Simulation summary

Formula; Space group; System; Method; Result
lanthanum tantalum oxide LaTaO₄; Cmc2₁, no. 36; -; HSE06; "computed Eg (direct) 5.19 eV; ρ 7.76 g/cm3; E_compound − E_competing phases 7 meV per atom"
S₂SeZr₂; C2/m, no. 12; -; r2SCAN+rVV10; net magnetization 0.00 μB per atom
scandium titanium nitride ScTi₉N₉; P1̄, no. 2; (1̄21)-oriented surface; BEEF-vdW, on RPBE's structures; E_ads(O) from BEEF-vdW -2.70 eV
BaMg3Ga; P21/m; -; r²SCAN; "shear modulus 19 GPa; modulus of elasticity in tension 46 GPa"